Computed values

Calculations on the disilver sulfide (100) surface (P43212, no. 96) (4.5 Å film) with r2SCAN yield a mean distance to the nearest neighbour of 2.489 Å, a distance between the film's outermost nuclei of 2.741 Å and a shortest distance between two atoms of 2.480 Å.